Calculated properties

PBEsol run on MgTi4InC2 [P-6m2, hexagonal] finished: minimum eigenvalue of the electron-phonon resistivity tensor ρ_e-ph at 300 K = 12.93 micro-ohm cm, resistivity anisotropy ρ_max/ρ_min = 8.56, electron-phonon resistivity at 77 K in the Ziman approximation = 1.65 micro-ohm cm, relative temperature coefficient of the electron-phonon resistivity, d(ln ρ)/dT, at 300 K = 0.42 % per K, Drude transport lifetime τ_tr at T = 300 K = 22.1 fs, unscreened plasma energy ħω_p calculated with the PBEsol functional = 3.47 eV
r2SCAN run on Ra2MgF6 [P-3m1] finished: formation enthalpy = -4.01 eV/atom